DFT results

r2SCAN predicts that rhombohedral SrTa$_{2}$N$_{2}$ (R$\bar{3}$m) has a formation energy from the elements of -1.0 eV/atom.
r²SCAN+U gives MgNiO2 (R-3m) (remark: the magnetic order is undecided) a max. atomic moment of 1.70 μ_B and a magnetization of 0.63 T.
r2SCAN predicts that hexagonal Mg$_{2}$RhP (P6$_{3}$/mmc) has a magnetic moment of 0.0 μ_B/atom.
r2SCAN predicts that YZr2N3 (P4/nmm) has a bulk modulus of 223 GPa.
r2SCAN gives cubic SrRuSi (P2$_{1}$3) a calculated density of 5.30 g/cm3, an energy above the lowest-energy combination of other phases of 274 meV atom⁻¹, an atomisation energy per atom of 4.63 eV/atom and a DOS at the Fermi level of 0.38 per eV per atom.
r2SCAN predicts that orthorhombic Zr$_{2}$O (Pnnm) has a volume per atom of 16 Å3/atom.
HSE06 predicts that monoclinic Na$_{2}$Si$_{7}$As$_{6}$ (P2$_{1}$/m) has a calculated minimum vertical gap between the valence and conduction bands of 1.25 eV.
vdW-DF3-opt2 predicts that trigonal W$_{18}$CS$_{35}$ (P3m1) has a calculated bandgap of 0.5 eV.
r2SCAN predicts that TiTaPd6 (P63/mmc) has a calculated density of 11.99 g/cm3, an atomisation energy per atom of 5.18 eV/atom and a DOS at the Fermi level of 0.343 per eV per atom.
r2SCAN gives orthorhombic PdSn(111) (Pnma) an E$_{surf}$ of 1.0 J m⁻².
r2SCAN gives tetragonal NbMo$_{7}$(103) (P4/mmm) an E$_{surf}$ of 3.3 J m⁻².
r2SCAN gives tetragonal Cu$_{6}$Al$_{19}$S$_{32}$ (P$\bar{4}$2m) (remark: the magnetic order is undecided) a max. atomic moment of 0.11 μ_B, a magnetization of 0.01 T and an absolute value of the spin polarization at E$_{F}$ of 79 %.